{"formula": "CH3OH* dissociation to CH3O* + H* on C6H6/Mo(321) with 1.2 C6H6 species/nm²", "case": "1.67 nm² cell", "xc": "harmonic transition-state theory on RPBE//rev-vdW-DF2", "log10 of the rate constant of the forward reaction in s⁻¹ at 200 °C": 9.6, "log10 of the rate constant of the forward reaction in s⁻¹ at 300 °C": 10.2, "log10 of the rate constant of the forward reaction in s⁻¹ at 400 °C": 10.6, "log10(k_rev/s⁻¹) at 300 °C, per site at unit coverages": -5.4}
{"formula": "the reaction CHCHCCHC* → CHCCHC* + CH* on Si-terminated HfSi(210) (axes b < c < a)", "xc": "harmonic transition-state theory on rev-vdW-DF2", "remark": "this method missed its lab check on barriers", "log10 of the rate constant of the forward reaction in s⁻¹ at 200 °C": -2.9, "log10 of the rate constant of the forward reaction in s⁻¹ at 300 °C": 0.0, "log10 of the rate constant of the forward reaction in s⁻¹ at 400 °C": 2.0, "log10(k_rev/s⁻¹) at 300 °C, per site at unit coverages": 5.1}
{"formula": "reaction Rh(cod)(Cp)* → Rh(Cp)* + cod* on Rh(111) precovered with 7.6 O per nm²", "case": "1.57 nm² cell, cod: 1,5-cyclooctadiene", "xc": "harmonic transition-state theory on rev-vdW-DF2", "remark": "this method missed its lab check on clean surfaces' barriers; the layer rearranges into a higher form than its reference, and a lower one may exist; the layer has a lower arrangement that the search missed; the saddle has no imaginary mode on a rigid slab; the search may have missed a lower arrangement of the layer; DFT didn't follow the whole path; may be too fast, as any rise to the separated fragments isn't counted", "log10 of the rate constant of the forward reaction in s⁻¹ at 200 °C": -8.8, "log10 of the rate constant of the forward reaction in s⁻¹ at 300 °C": -5.1, "log10 of the rate constant of the forward reaction in s⁻¹ at 400 °C": -2.6}
{"formula": "reaction acac* → CH3CCHC(CH3)O* + O* on Al/Cu-terminated θ-CuAl2(101)", "case": "acac: acetylacetonate", "xc": "harmonic transition-state theory on optB88-vdW//rev-vdW-DF2", "remark": "the same calculation in rev-vdW-DF2 missed its lab check on barriers", "log10 of the rate constant of the forward reaction in s⁻¹ at 200 °C": 8.2, "log10 of the rate constant of the forward reaction in s⁻¹ at 300 °C": 8.8, "log10 of the rate constant of the forward reaction in s⁻¹ at 400 °C": 9.1}